Simulation summary

When antimony on the nitrogen site in wurtzite GaN (most stable geometry for each charge state) is calculated with HSE06 (remark: the spin is unsure; not checked against measurements), the defect level E(+2/+1) − E<sub>v</sub>, hydrostatic strain with ΔV/V₀ = -1.5% is 0.574 eV, the defect level E(+2/+1) − E<sub>v</sub>, hydrostatic strain with ΔV/V₀ = +1.5% is 0.568 eV, the ε(+2/+1) − E<sub>VBM</sub> at -2% biaxial (001) strain is 0.610 eV, the (+2/+1) charge transition level above the VBM at -1% strain under uniaxial stress along [100], most favorable defect orientation is 0.489 eV and the (+2/+1) charge transition level above the VBM at +1% strain under uniaxial stress along [100], most favorable defect orientation is 0.493 eV. When vacancy-assisted titanium migration in Rh (Fm-3m) (substituting for Rh, as a complex with a vacant Rh site) is calculated with PBEsol on r2SCAN geometries (remark: not checked against measurements), the 3D migration barrier is 2.01 eV, the E<sub>saddle</sub>,max (solute hops) − E<sub>min</sub> (solute–vacancy pair) is 1.08 eV and the vacancy–solute binding energy, positive for attraction is -0.03 eV. We ran PBEsol ΔSCF on r2SCAN+rVV10 geometries on a surface O atom (bonded to H and Si, and to Ta of the adsorbate; donating an H bond to O; 0.1 Å below the adsorbate-free surface's top heavy atom) beside intact adsorbed Ta(OEt)5 on α-cristobalite SiO2(101) with 4.9 single silanols per nm² (coverage 0.61 per nm²) (remark: its lab check passed, but had no case like this) and found that its BE(O 1s) relative to E<sub>vac</sub> of the surface prior to adsorption (single-line experimental calibration) is 538.45 eV and its binding energy offset of the oxygen 1s photoemission peak from the substrate's own peak is 0.51 eV. We ran r2SCAN+rVV10 on P substituting for Al at the coincidence interface of Al3Sc(111) with two sheets of graphene (substituting on the most open Al site, one solute atom per 0.87 nm², matched at 3:16 surface cells, rotated by 30°, graphene strained by 1.8% and 1.8%) (remark: not checked against measurements; an idealized interface, with no sites tried inside the graphene) and found that its segregation energy relative to a substitutional site in bulk Al<sub>3</sub>Sc (negative = favorable segregation) is -1.21 eV. When the reaction C2H6* → 2 CH3* on Si-terminated MnP-type RhSi(011) (axes b < a < c) is calculated with optB88-vdW//rev-vdW-DF2 (remark: not checked against measurements), the Δ<sub>r</sub>E for separately adsorbed species is -0.81 eV. When an O atom (bonded to 2 Si at 1.63 to 1.65 Å with an angle of 150°; 1.7 Å from the defect's centre; 0.1 Å into the amorphous SiO2 from the Si/SiO2 interface at the channel's lower face) at a Si dangling bond (backed by two Si and one O) (charge 0; spin moment 1 μB; 0.5 Å into the Si from the Si/SiO2 interface at the channel's lower face) in a stack of Al2O3/SiO2 on Si(001) is calculated with r2SCAN ΔSCF on HSE06 geometries (remark: atoms' shifts narrowly missed their lab check; one small model of the interface; the mean of any spin-split line), the ΔE<sub>B</sub>(O 1s) relative to the same atom in the defect-free system is -0.07 eV. We ran r2SCAN+rVV10 on Sc-doped wurtzite GaN with Sc on 41.7% of cation sites ((0001) film, +2% biaxial strain, Ga<sub>28</sub>Sc<sub>20</sub>N<sub>48</sub> SQS cell, homogeneous polarization switching via the h-BN-like structure) (remark: not checked against measurements) and found that its barrier height for polarization switching is 157.0 meV per formula unit and its reaction energy of polarization switching, E<sub>final</sub> − E<sub>initial</sub>, without dopant rearrangement is -1.5 meV per formula unit. We ran r2SCAN+rVV10 on a short-circuited NbN(111)/AlN(0001)/NbN(111) capacitor with a wurtzite film and N-terminated electrodes (thickness 8 cation planes, B1-NbN strained in plane to the ferroelectric, atomically sharp interfaces, monodomain) (remark: not checked against measurements) and found that its bulk-averaged out-of-plane polar cation–anion offset Δz<sub>bulk</sub> is 0.59 angstrom. We ran RPBE//rev-vdW-DF2 on scission of surface-bound Ru(PF<sub>2</sub>)<sub>2</sub>(PF<sub>3</sub>)<sub>2</sub> into surface-bound Ru(PF<sub>2</sub>)(PF<sub>3</sub>)<sub>2</sub> and PF<sub>2</sub> on Ru(0001) (remark: this method puts whole depositions too far uphill) and found that its Δ<sub>r</sub>E for separately adsorbed species is -0.10 eV. When the CHNH/Mo(321) adsorption system is calculated with rev-vdW-DF2 (remark: this method missed its lab check), the formation energy referenced to gas-phase CH<sub>4</sub>, NH<sub>3</sub> and H<sub>2</sub> is 0.04 eV. When the silicon–nitrogen complex (Si<sub>Hf</sub>–N<sub>O</sub>) in m-HfO<sub>2</sub> (charge 0, spin 1/2, on the O site with 4 Hf at a mean 2.20 Å, about C1 symmetry, nucleus: O with 3 Hf at 2.06 to 2.15 Å, 2.39 Å from the atom with the most spin) is calculated with PBEsol on HSE06 geometries (remark: this charge is never the stable one), the isotropic ¹⁷O HFCC is -41.4 MHz, the b(¹⁷O) in A∥ = a + 2b is -30.5 MHz, the ¹⁷O C<sub>Q</sub> is -1.84 MHz and the atomic spin population (Voronoi partitioning) is 0.192 electrons. We ran scalar-relativistic ωB97M-V on a system of two uncharged Xe atoms in free space (lowest-lying state found, measured from the free-atom dissociation limit) (remark: the same calculation in r2SCAN missed its lab check on noble gases' repulsion below 80 eV) and found that its E<sub>int</sub> at R = 3.75 Å is 0.041 eV and its E<sub>int</sub> at R = 4 Å is -0.004 eV. When a single gas-phase pair of neutral Kr and Te atoms (Φ = V/V<sub>C</sub>, with V<sub>C</sub> the bare-nucleus Coulomb repulsion, lowest electronic state found) is calculated with scalar-relativistic r2SCAN (remark: not checked against measurements), the interatomic screening function at 0.7 Å separation is 0.0246, the interatomic screening function at 0.8 Å separation is 0.0171, the interatomic screening function at 0.9 Å separation is 0.0121, the interatomic screening function at 1 Å separation is 0.00874, the interatomic screening function at 1.1 Å separation is 0.00648 and the interatomic screening function at 1.2 Å separation is 0.00485. When the nucleophilic cleavage by F⁻ of the Si–N bond in the Si(NHSiH<sub>3</sub>)(NH<sub>2</sub>)<sub>2</sub>-NHSiH<sub>3</sub> cluster model of Si3N4 in aqueous media (3 additional explicit water molecules, 1 M etchant, associative mechanism) is calculated with ωB97M-V/C-PCM//B3LYP-D4 (remark: this method missed its lab check; ωB97M-V's Si-N barriers are far below those from measured etch rates), the Gibbs free energy barrier at 25 °C (largest rise from the reactants or any preceding minimum) is 81.9 kJ/mol and the log10 of the pseudo-first-order Eyring rate constant per bond in s⁻¹ at 25 °C and 1 mol/L etchant is -1.6. We ran HSE06-D3(BJ)//r2SCAN+rVV10 on the reaction N-[C6H12BO2]* + MoCl5 → N-MoCl4* + [C6H12BO2]Cl at a full inhibitor layer of pinacolborane (bound by HBpin + H* → BC6H12O2* + H2; 1.7 per nm²), less one molecule per cell, on amorphous Si<sub>3</sub>N<sub>4</sub> with 4.3×10¹⁴ cm⁻² NH<sub>2</sub> and 4.3×10¹⁴ cm⁻² NH (1.16 nm² surface unit cell) (remark: not checked against measurements; its edge-sharing tetrahedra may be unusually reactive; one patch of a glass that a learned potential made; the slab has a lower form) and found that its transition-state energy relative to the separated reactants is 1.61 eV, its reaction barrier from the adsorbed state is 3.28 eV, its reaction energy from the separated reactants to the adsorbed products is -1.43 eV and its ΔE<sub>r</sub> for non-interacting reactants going to non-interacting products is -1.03 eV. We ran HSE06 on r2SCAN geometries on one Ge atom dissolved in the fluorosilicate dielectric (SiOF) with 7% F (midgap Fermi level) (remark: not checked against measurements; the glass is a bond-switching model; no lower charge was tried) and found that its preferred charge state is 1 e.